DFT results

WRuB4 (P-6m2), (11-20) surface, 4.4 Å film by DFT-PBEsol -> density of states within about 0.2 eV of the Fermi level 0.467 states/eV per atom
(010)-oriented orthorhombic Sc₅As₄Se surface (Immm, orthorhombic), d_slab = 8.1 Å by rev-vdW-DF2 (remark: doubtful: it includes the strain energy of another functional's geometry) -> surface energy 0.8 J/m²
(100)-oriented tetragonal CdFrP surface (P4/nmm, tetragonal), d_slab = 6.7 Å by mBEEF -> calculated band gap 0.7 eV
AgEuSeF, (101)-oriented slab, about 11 Å thick, with sulfur in place of the outermost selenium by DFT-r2SCAN -> calculated band gap 0.0 eV
Pd3Au2Al (Cmmm), (010) surface, 18.6 Å film by DFT-PBEsol -> surface energy 1.7 J/m²
ZrSnS3Se (C2/m), neutral Zr vacancy, 24-atom cell, from the pure elements by DFT-r2SCAN -> defect formation energy 7.9 eV
monoclinic Ni₇RhYMg₃ (Cm, monoclinic), point defect Ca_Mg (next to 1 Mg, 9 Ni, 3 Rh and 3 Y), 1/9 substitution by DFT-HSE06 -> density of states within about 0.4 eV of the Fermi level 0.617 states/eV per atom
GaAlS3 (Pnma), (010) surface, 7.1 Å film by rev-vdW-DF2 -> calculated band gap 2.6 eV